One H2 molecule in a-GeS2 (at one cell's lowest site, centred 3.12 Å from the nearest atom of the undisturbed glass, closest contact H to S 2.98 Å) was studied in rev-vdW-DF2 on r2SCAN+rVV10 geometries (remark: not checked against measurements; a learned potential made the glass), where its solution energy (from the free gas, negative if bound) equals -0.09 eV.

A Zn atom (neighbours O at 1.89, 1.98, 1.99 and 2.04 Å; nearest metal Zn at 2.90 Å; 3.47 Å from the defect) at interstitial H (charge 0; as H on metal; nearest metals Zn at 1.7 Å, Zn at 1.8 Å, Zn at 3.1 Å, Zn at 3.3 Å and Ga at 3.3 Å) in amorphous Ga-Zn mixed oxide with a molar Ga-to-Zn ratio of 1:5 was studied in LAK on r2SCAN geometries (remark: a learned potential made the glass; the structure isn't a minimum in HSE06; the isotropic part lacks core polarization; this form is never the stable one in HSE06), where its isotropic ⁶⁷Zn hyperfine coupling equals -9.6 MHz, its principal ⁶⁷Zn hyperfine value (smallest in size) equals -7.4 MHz, its principal ⁶⁷Zn hyperfine value (middle in size) equals -9.8 MHz and its principal ⁶⁷Zn hyperfine value (largest in size) equals -11.5 MHz.

An atomic H adsorbate on the (0001)-oriented surface of Ru (space group No. 194) (unreconstructed, with the A step (close-packed, with a square microfacet), on the vicinal (01-19) surface with terraces 10.5 Å wide on average, between A and B steps in turn, one H per 8.1 Å of step, with H in the terrace's middle, bonded to 1 Ru of the terrace) was studied in DFT (PBEsol), where its height above the unrelaxed terrace equals 1.58 Å and its shortest H-Ru distance equals 1.64 Å.

Within r2SCAN meta-GGA, Zn-Hf co-doped wurtzite AlN with 12.5% Zn and 12.5% Hf on the cation sites (stress-free, one quasi-random Al36Zn6Hf6N48 cell, single domain) (remark: not checked against measurements) is found to have a piezoelectric constant e33 of 2.10 C/m², a piezoelectric constant e31 of -0.72 C/m², a piezoelectric constant e15 of -0.27 C/m² and a piezoelectric constant e31,f of a clamped film of -1.64 C/m².

Within r2SCAN meta-GGA, a freestanding 3-nm-thick (101)-oriented thin film of CuAl2 intermetallic (space group No. 140) (48 atomic layers, both faces Al-terminated and cut 0.34 Å above the next Cu layer, 300 K, current along [1-1-1], by projection on atomic spheres) is found to have a share of the ballistic conductance carried by surface states (over 75% of their weight within 5 Å of the surface) of 0.0 %.

Within ωB97X-D3(BJ), gaseous Cd(OH)2 (name: dihydroxocadmium) is found to have a Cd-O distance (center to ligand) of 1.959 Å and a O-Cd-O angle of 176 degrees.

Fe on Ga's site at the intrinsic stacking fault on (111) in GaAs (space group F-43m) (charge 0, relative to its site in the bulk) was studied in HSE06 on r2SCAN geometries (VASP) (remark: not checked against measurements), where its site energy (0.4 Å from the fault's middle towards the cation face, in hexagonal stacking) equals -0.034 eV and its site energy (2.9 Å from the fault's middle towards the anion face, in hexagonal stacking) equals -0.028 eV.

Within r2SCAN on HSE06 geometries, the oxygen self-interstitial (O_{i}) in quartz (SiO2) (space group No. 154) (charge -1, spin 1/2, about C1 symmetry, nucleus: O with 2 Si at 1.59 to 1.62 Å, 4.45 Å from the atom with the most spin) is found to have a quadrupole coupling eQVzz/h of ¹⁷O of -5.65 MHz and a net spin on the atom (in its Voronoi cell) of 0.015 electrons.

A hydrogen interstitial (H_{i}) in zinc-blende CdTe (in the lowest form on its migration path) was studied in r2SCAN meta-GGA (remark: not checked against measurements), where its relaxation volume (charge +1, Fermi level at the valence band top) equals 21.3 Å³ and its relaxation volume (charge +1, Fermi level at the conduction band bottom) equals 34.0 Å³.

the gas-phase reaction InMe3(thf) → InMe3 + THF (thf: tetrahydrofuran) was studied in PBE0-D3(BJ), where its In-O distance to the leaving ligand in the reactant equals 2.424 Å, its total Wiberg-Mayer bond order to the leaving ligand equals 0.23, its relaxed force constant of the bond that breaks equals 41 N/m, its Bader charge on the leaving ligand in the reactant equals 0.03 e and its electronic dissociation energy to unrelaxed fragments equals 63 kJ/mol.

the elementary step acacH* → acac* + H* on the (111) surface of molybdenum (Hacac: acetylacetone (enol), acac: acetylacetonate) was studied in optB88-vdW//rev-vdW-DF2 (remark: the same calculation in rev-vdW-DF2 missed its lab check), where its activation barrier from the adsorbed reactant equals 0.54 eV and its energy of the transition state relative to the gas-phase reactant equals -1.98 eV.

The reaction SiCl4(g) → SiCl3* + Cl* (dissociative adsorption) at the two atoms of the upper terrace's last dimer (bare Si and bare Si) on otherwise H-passivated Si(001)-2×1 surface with rebonded SB steps (4.73 nm² cell) was studied in transition-state theory on HSE06-D3(BJ)//r2SCAN+rVV10 with a ωB97M-V cluster correction (remark: r2SCAN+rVV10 missed its lab check on barriers; a barrierless path may exist), where its log10 of the rate of crossing the barrier in s⁻¹ (from the gas at 1 Torr, per free site, 400 °C) equals 1.0, its log10 of the rate of crossing the barrier in s⁻¹ (from the gas at 1 Torr, per free site, 600 °C) equals 1.2, its log10 of the rate of crossing the barrier in s⁻¹ (from the gas at 1 Torr, per free site, 800 °C) equals 1.4, its log10 of the rate of crossing the barrier in s⁻¹ (from the gas at 1 Torr, per free site, 1000 °C) equals 1.6, its log10 of the rate constant of crossing the barrier in s⁻¹ (from the adsorbed state, 400 °C) equals 8.4 and its log10 of the rate constant of crossing the barrier in s⁻¹ (from the adsorbed state, 600 °C) equals 9.3.

Within r2SCAN meta-GGA, polar orthorhombic (Pca21) HfO2 with Nb on 6.25% of the cation sites and N on 3.12% of the anion sites (stress-free, one quasi-random Hf30Nb2O62N2 cell) (remark: not checked against measurements) is found to have a Hill bulk modulus of 216 GPa and a Hill shear modulus of 116 GPa.

the cleavage of adsorbed SiI3OCH(CH2N(CH3)2)(CH3) into surface-bound 1-dimethylamino-2-propoxide and SiI3 on the silicon-terminated (111) face of NiSi2 (dmap: 1-dimethylamino-2-propoxide) was studied in r2SCAN+rVV10//rev-vdW-DF2 (remark: not checked against measurements), where its reaction energy (each species adsorbed separately) equals -1.13 eV.

Within r2SCAN-D4//ωB97X-D3(BJ), the gas-phase dissociative ionization e⁻ + MnCp → Mn + Cp⁺ + 2 e⁻ (remark: not checked against measurements) is found to have a thermochemical threshold energy at 0 K of 11.07 eV.

the gas-phase ion-pair process e⁻ + Mn(OAc)2 → Mn(OAc)⁺ + OAc⁻ + e⁻ was studied in ωB97M-V//ωB97X-D3(BJ) (remark: not checked against measurements), where its thermochemical threshold energy at 0 K equals 8.69 eV.

the gas-phase reaction RhCl3 + H2 → RhHCl2 + HCl was studied in CCSD(T)//PBE0-D3(BJ) (remark: not checked against measurements; a ground state's spin is unsure; a large T1 diagnostic; the program warned about an electronic state), where its reaction enthalpy at 298 K equals 3.7 kJ/mol.

An In atom (neighbours O at 2.14, 2.16, 2.18, 2.19, 2.27 and 2.28 Å; nearest metal Zn at 3.24 Å; 4.91 Å from the defect) at an O vacancy (charge +1; the missing O was bonded to 3 In; nearest metals In at 2.1 Å, In at 2.3 Å, In at 3.0 Å, Zn at 3.4 Å and Zn at 3.4 Å) in non-crystalline In–Ga–Zn oxide with [In]:[Ga]:[Zn] = 3:1:2 was studied in r2SCAN meta-GGA (remark: not checked against measurements; a learned potential made the glass; it may ionize in a larger cell; this method's Ga and In couplings were 30 to 70% too small in two measured radicals; the isotropic part lacks core polarization; this form is never the stable one in HSE06), where its isotropic ¹¹⁵In hyperfine coupling equals 104 MHz, its principal ¹¹⁵In hyperfine value (smallest in size) equals 102 MHz, its principal ¹¹⁵In hyperfine value (middle in size) equals 102 MHz and its principal ¹¹⁵In hyperfine value (largest in size) equals 107 MHz.

Within RPBE//rev-vdW-DF2, the reaction NH3* + Cl* → NH2* + HCl* on Al/Rh-terminated RhAl(110) (remark: only an estimate, as no saddle converged) is found to have an activation barrier from the separately adsorbed reactants of 1.56 eV.

Within r2SCAN meta-GGA, wurtzite AlN with Zn on 8.33% of the cation sites and Ta on 4.17% of the cation sites (stress-free, one quasi-random Al42Zn4Ta2N48 cell) (remark: the same calculation in r2SCAN+rVV10 missed its lab check) is found to have an electromechanical coupling kt² of 7.0 %.

Within HISS, interstitial H in non-crystalline Ga-Zn oxide of metal ratio Ga:Zn = 2:1 (168-atom sample no. 8, Fermi level at the conduction band minimum, against ½H2) (remark: a learned potential made the glass; the activation energy is too high, to judge by measurements) is found to have a lowest formation energy plus long-range migration barrier (charge +1) of 1.67 eV.

The reaction BuSH → SBu* + H* (by S-H scission; BuSH = butanethiol) on amorphous HfO2 surface with 6.7 F atoms per nm² (1.19 nm² cell, gas at 10 Pa) was studied in transition-state theory on HSE06-D3(BJ)//r2SCAN+rVV10 (remark: r2SCAN+rVV10 missed its lab check on sticking probabilities; includes a rearrangement of the surface; one patch of a glass that a learned potential made; the product can fall back, so it assumes a further step that takes 1 s; the slab has a lower form; with estimated vibrations), where its log10 of the net rate per site in s⁻¹, ignoring competing reactions (150 °C) equals -9.4, its log10 of the net rate per site in s⁻¹, ignoring competing reactions (250 °C) equals -8.2, its log10 of the net rate per site in s⁻¹, ignoring competing reactions (350 °C) equals -9.0 and its log10 of the net rate per site in s⁻¹, ignoring competing reactions (450 °C) equals -9.7.

the Zn + Sr system (two neutral atoms in free space) (lowest electronic state found) was studied in scalar-relativistic r2SCAN, where its energy of the next electron configuration found above the lowest (1.5 Å apart) equals 0.78 eV, its energy of the next electron configuration found above the lowest (1.6 Å apart) equals 0.63 eV, its energy of the next electron configuration found above the lowest (1.8 Å apart) equals 0.29 eV, its energy of the next electron configuration found above the lowest (2 Å apart) equals 0.05 eV, its energy of the next electron configuration found above the lowest (2.2 Å apart) equals 0.39 eV and its energy of the next electron configuration found above the lowest (2.4 Å apart) equals 0.40 eV.

Within rev-vdW-DF2, NH3 adsorbed on Ir(111) precovered with 1.2 (EtCp) per nm² (1.61 nm² cell) is found to have a net Bader charge on the adsorbate of 0.19 e, a work function change on adsorption of -0.40 eV and a highest harmonic wavenumber of the adsorbate of 3426 cm-1.

heavily doped SiGe (F-43m) with 3.7% substitution of Ge by Bi ([Bi] = 8.7×10²⁰ cm⁻³) (ordered alloy, periodic array of neutral dopants, at the undoped r2SCAN lattice, no spin-orbit coupling) was studied in LAK on r2SCAN geometries (remark: not checked against measurements), where its Fermi level above the conduction band edge (undoped host with as many electrons in jellium) equals 0.252 eV.

bcc W(100) under a thin melt-quenched Al2O3 layer (layer of 50 atoms per nm², mean of 2 samples, 161 Å² surface cell) was studied in r2SCAN meta-GGA (remark: a learned potential made the layer; the bare face reconstructs in this cell), where its mean W-Al bond length between added atoms and the substrate equals 2.91 Å and its mean W-O bond length between added atoms and the substrate equals 2.18 Å.

a free-standing (100) film of 5 cation layers cut from brookite (Pbca) TiO2 (indexed on a 9.2 × 5.4 × 5.1 Å cell, bare) was studied in r2SCAN+rVV10 (remark: not checked against measurements), where its mean bond length of O bound to 2 cations (at the face with the higher vacuum level) equals 1.82 Å, its mean Bader charge of O bound to 2 cations (at the face with the higher vacuum level) equals -1.04 e, its mean bond length of O bound to 3 cations (at the face with the higher vacuum level) equals 1.96 Å and its mean Bader charge of O bound to 3 cations (at the face with the higher vacuum level) equals -1.17 e.

Within ωB97M-V//ωB97X-D3(BJ), the gas-phase release of a singly charged chlorine cation from CH3Cl⁺ to form CH3 (remark: not checked against measurements) is found to have a dissociation energy at 0 K of 5.46 eV.

An O atom (bonded to 2 Ga and 1 Zn; 2.61 Å from the defect) at an O vacancy holding two H (charge +2; as one H on metal and a hydroxyl; the missing O was bonded to 1 In, 1 Ga and 2 Zn; nearest metals Ga at 1.7 Å, Zn at 2.1 Å, Zn at 2.3 Å, In at 2.8 Å and Ga at 3.5 Å) in amorphous In-Ga-Zn oxide (In:Ga:Zn = 1:3:2) was studied in LAK on r2SCAN geometries (remark: such values missed their lab check; a learned potential made the glass), where its quadrupole coupling C_Q of ¹⁷O equals 5.22 MHz.

Within r2SCAN+rVV10, a shorted MIM capacitor with a wurtzite AlN(0001) dielectric and W(110) electrodes (10 cation planes thick, bcc W strained to fit the film, abrupt single-domain model) (remark: not checked against measurements) is found to have an out-of-plane electric field in the film (negative if it opposes the polarization) of 3.9 MV/cm.

Within HSE06 on r2SCAN geometries, an O atom (bonded to 1 In and 2 Ga; 2.41 Å from the defect) at interstitial H (charge -1; as a hydroxyl; nearest metals Ga at 2.4 Å, In at 2.7 Å, In at 2.8 Å, Zn at 3.0 Å and In at 3.0 Å) in non-crystalline In–Ga–Zn oxide with [In]:[Ga]:[Zn] = 1:1:2 (remark: such values missed their lab check; a learned potential made the glass; it may ionize in a larger cell; metals trap two of the electrons, and in HSE06 such forms are almost never as stable as charge +1; includes a lasting rearrangement of the glass) is found to have a quadrupole coupling C_Q of ¹⁷O of 5.55 MHz.

gaseous TiF2(NMe2)2⁻ (doublet, anion of: bis(dimethylamido)difluorotitanium) was studied in ωB97X-D3(BJ), where its Hirshfeld charge on the Ti atom equals 0.43 e, its Hirshfeld charge on each F atom equals -0.37 e, its Hirshfeld charge on each dimethylamido ligand equals -0.35 e, its Hirshfeld spin population on the Ti atom equals 0.89, its Hirshfeld spin population on each F atom equals 0.02 and its Hirshfeld spin population on each dimethylamido ligand equals 0.04.